formula	symmetry	case	theory	remark	result
orthorhombic (Pca2_1) Hf$_{0.5}$Zr$_{0.5}$O$_2$(001) ferroelectric capacitor with Ti-terminated TiN(111) electrodes at zero bias	-	thickness 8 cation planes, ordered alloy, NaCl-type TiN strained to the film, abrupt single-domain model, cubic fluorite as the polarization reference, top interface with 1/2 additional O per outermost cation, polarization down (away from the top)	LDA on r²SCAN+rVV10 geometries	the same calculation in HSE06 missed its lab check; the film became distorted at an interface	electron Schottky barrier height with polarization pointing away from the interface 0.55 eV; conduction-band offset from the electrode Fermi level (P toward the interface) 0.44 eV; p-type Schottky barrier with polarisation pointing away from the interface 3.42 eV; hole barrier height for polarization directed toward the interface 3.53 eV
a bilayer of WSSe (S-W-Se from the bottom) on WSe2 sliding from AbA BcB to AbA CaC stacking	-	sites lettered from the bottom, anions in capitals, strained to a common lattice	DFT-LDA	not checked against measurements	peak interlayer shear stress (out of AbA BcB stacking) 702 MPa
cubic Laves phase Al$_2$Lu	-	r2SCAN-relaxed structure	DFT (r2SCAN)	-	ballistic conductance per unit area across the (001) plane 0.519 ×10¹⁵ S/m²; ballistic conductance per unit area across the (110) plane 0.534 ×10¹⁵ S/m²; ballistic conductance per unit area across the (111) plane 0.540 ×10¹⁵ S/m²
O-vacancy defect in an a-Ga-Zn-O film composition of Ga:Zn = 2:1 (atomic)	-	Δμ = 0 relative to ½O$_2$, E$_F$ = CBM, sample 5 with 168 atoms	HISS	a learned potential made the glass; not checked against measurements; corrected for the glass's own relaxation	formation energy E^f[X^q] of the lowest-energy site, q = 0 3.39 eV
NH/TiN(111) (1 ML, bulk-continuation N sites)	-	Cl atom (in ClMoO2; bonded to Mo; accepting 2 H bonds from N) of the adsorbed product of the step N-H* + MoO2Cl2 → N-MoO2Cl* + HCl, areal coverage of 1.08 per square nanometer	PBEsol ΔSCF on r²SCAN+rVV10 geometries	its lab check passed, but had no case like this; an idealized termination; the product may have lower forms	Cl 2p3/2 core-electron binding energy (CEBE) from E$_F$ on a scale anchored to one measured line 199.54 eV
gas-phase reaction MnCp(C2H4)(CO)2 → MnCp(CO)2 + C2H4	-	-	a collision-limit estimate on r²SCAN-D4//PBE0-D3(BJ)	not checked against measurements; a ground state's spin is unsure	log10 of the upper-bound first-order rate constant (s⁻¹) in the high-pressure limit at 200 °C 4.0; log10 of the upper-bound first-order rate constant (s⁻¹) in the high-pressure limit at 300 °C 6.8; log10 of the upper-bound first-order rate constant (s⁻¹) in the high-pressure limit at 400 °C 8.7
Rh	Fm$\bar{3}$m	unsupported 1.1-nm-thick nanosheet with (111) faces, made, slab of 5 atomic layers, ordered O adlayer (8 atoms/nm²) on the top surface	PBEsol on rescaled r²SCAN geometries	functionals differ widely on its moments	DOS(E$_F$) normalised by the number of atoms in the conductor 1.27 states/(eV atom)
alpha-quartz SiO2	P3221	Al on Si's site next to As on Si's site, charge +1, spin 1/2, about C1 symmetry, nucleus: Si with 4 O at 1.59 to 1.68 Å, 1.68 Å from the atom with the most spin	hybrid DFT (HSE06)	HSE06, which gave the structure, may spread the hole too far; the isotropic part lacks core polarization	²⁹Si Fermi contact term 28.4 MHz; A$_{dip}$(²⁹Si) (A∥ = A$_{iso}$ + 2A_dip) -0.77 MHz
the third transition state in the aqueous cleavage of the Si-Si bond of SiH2(OH)-Si(OH)3 (a cluster model of silicon) by HF2⁻	-	3 further explicit waters, etchant at 1 mol/L, associative path; at this point: Si-Si breaks	B3LYP-D4/C-PCM	-	Si–Si distance to the leaving group 3.367 angstrom; absolute value of the imaginary frequency 47 cm⁻¹
gas-phase dissociation SiMe3(acac) → SiMe3 + acac	-	acac: acetylacetonato	ωB97M-V//ωB97X-D3(BJ)	not checked against measurements	D_0 4.29 eV
neutral H atom interacting with a neutral Sn atom in vacuum	-	hydrogen projectile, tin target at rest, energies in the laboratory system, classical scattering by the repulsive branch of the lowest state identified	scalar-relativistic r²SCAN	not checked against measurements	elastic stopping cross section at 101 eV 1.92 eV Å²; elastic stopping cross section at 303 eV 2.72 eV Å²; elastic stopping cross section at 1008 eV 3.36 eV Å²; elastic stopping cross section at 3025 eV 3.23 eV Å²
gas-phase reaction GaMe2(iBu) → GaHMe2 + Me2C=CH2	-	-	transition-state theory on ωB97M-V//PBE0-D3(BJ)	not checked against measurements	log10[k∞(200 °C)/s⁻¹] -2.3; log10[k∞(300 °C)/s⁻¹] 0.3; log10[k∞(400 °C)/s⁻¹] 2.2
reaction Mo((CH3)3CN)2(N(CH3)2)2* → Mo((CH3)3CN)2(N(CH3)2)* + N(CH3)2* on Mo(110) precovered with 9.1 NH per nm²	-	simulation cell of 1.75 nm² in the surface plane	harmonic transition-state theory on optB88-vdW//rev-vdW-DF2	the same calculation in rev-vdW-DF2 missed its lab check on clean surfaces' barriers; the layer rearranges into a higher form than its reference, and a lower one may exist; may be too fast, as any rise to the separated fragments isn't counted	log₁₀ of the reaction probability per gas-surface collision at 300 °C, without blocking by the layer -10.3
CaMgSi$_2$O$_6$ glass	-	reaction Si-O + H2O → Si-OH + H-O of one molecule with one Si-O bond, at one 1.62 Å bond picked as typical, with the attacked Si bonded to 4 O, and the leaving O to 1 Si and 2 Ca at angles of 94° and 108° to the bond, before the molecule comes	r²SCAN+rVV10	a learned potential made the glass	QTAIM charge of the attacked Si center 3.20 e; Bader charge of the leaving oxygen -1.56 e
NiSi	Pnma	free-standing 1.17 nm thick (010) film, 7 atomic layers, with 3.5 F atoms/nm² adsorbed in an ordered layer on the top face, 300 K, current along [100]	RPBE on rescaled r²SCAN geometries	not checked against measurements	width-normalised Sharvin conductance G$_{Sh}$/W 7.66 G₀/nm; area-normalized ballistic conductance 0.500 ×10¹⁵ S/m²; per-area ballistic conductance ratio (G/A)/(G/A)_bulk 0.785; relative conductivity σ/σ$_{bulk}$ (constant-τ approximation, same τ for both) 0.518; G$_{bal}$/G$_{bal}$,clean along the same crystal direction 0.857
reaction W((CH3)3CN)2(N(CH3)2)2* → W(CH3C(CH2)(CH3)N)((CH3)3CN)(N(CH3)2)2* + H* on W(110)	-	-	harmonic transition-state theory on r²SCAN+rVV10//rev-vdW-DF2	the same calculation in rev-vdW-DF2 missed its lab check on barriers	log10(k$_f$/s⁻¹) at 200 °C 8.1; log10(k$_f$/s⁻¹) at 300 °C 9.0; log10(k$_f$/s⁻¹) at 400 °C 9.6; log10 of the backward rate constant in site⁻¹ s⁻¹ at 300 °C and unit coverages 1.1; base-10 logarithm of the reactive sticking coefficient at 300 °C 0.0
bare (110)-oriented tantalum surface	-	C atom (in C2H3O; bonded to O and C, and to 3 Ta of the surface) of reacted acetic acid (split into C2H3O (on Ta) and OH (on Ta)), areal coverage of 0.81 per square nanometer	r²SCAN ΔSCF on r²SCAN+rVV10 geometries	other products may be lower	C 1s core-electron binding energy (CEBE) from E$_F$ on a scale anchored to one measured line 284.63 eV
In$_2$O$_3$ in the amorphous phase	-	O atom (bonded to 3 In; 3.43 Å from the defect) at an O vacancy holding two H (charge +2; as one H on metal and a hydroxyl; the missing O was bonded to 4 In; nearest metals In at 1.9 Å, In at 2.2 Å, In at 2.3 Å, In at 2.5 Å and In at 3.7 Å)	LAK on r²SCAN geometries	such values missed their lab check; a learned potential made the glass	¹⁷O quadrupolar coupling constant C_Q 4.56 MHz
neutral He atom interacting with a neutral Pd atom in vacuum	-	ΔE = E$_{pair}$ − ΣE_atom, lowest electronic state identified	scalar-relativistic MP2	not checked against measurements	interaction energy at a separation of 0.07 Å 10769.8 eV; interaction energy at a separation of 0.1 Å 6256.2 eV; interaction energy at a separation of 0.125 Å 4314.0 eV; interaction energy at a separation of 0.15 Å 3125.6 eV; interaction energy at a separation of 0.2 Å 1836.6 eV; interaction energy at a separation of 0.25 Å 1193.1 eV
free-standing monolayer MoS2 (2H) under 4% biaxial tension	-	-	r²SCAN+rVV10 + SOC	-	theoretical E$_g$ 0.88 eV
F on O's site in amorphous In-Ga-Zn oxide (In:Ga:Zn = 1:4:1)	-	at an O site originally bonded to Ga at 1.82 Å, Zn at 1.96 Å, In at 2.08 Å, Fermi level at the conduction band minimum, against ½F2 and ½O2	HSE06 (relaxed in HSE06)	a learned potential made the glass; not checked against measurements; one site in one model	E$_f$ (q = +1) -0.37 eV; E$_f$ (q = -1) 0.25 eV
reaction Ru(EtCp)(dmpd)* → Ru(cyclo[C(CHCH3)CHCHCHCH])(dmpd)* + H* on Ru(0001) precovered with 0.6 (EtCp) per nm²	-	1.59 nm² cell, dmpd: 2,4-dimethylpentadienyl	r²SCAN+rVV10//rev-vdW-DF2	the same calculation in rev-vdW-DF2 missed its lab check on clean surfaces' barriers; any barrier to entering the layer is left out	apparent activation energy relative to the gas-phase reactant -1.25 eV
the gas-phase reaction Ge(dmp)2 → Ge(dmp) + dmp	-	dmp: 3-dimethylaminopropyl	PBE0-D3(BJ)	not checked against measurements	bond-breaking enthalpy at 298 K 266.5 kJ mol⁻¹; molar reaction entropy Δ_rS_m at 298 K and 1 bar 227 J/(mol K)
TiAl	P4/mmm	L10 structure, in tension along [001], other stresses relaxed	DFT (r2SCAN)	past the first instability in r2SCAN	stiffness of the softest long-wavelength acoustic mode at a tensile strain of 20% -2.3 GPa; stiffness of the softest long-wavelength acoustic mode at a tensile strain of 30% -17.6 GPa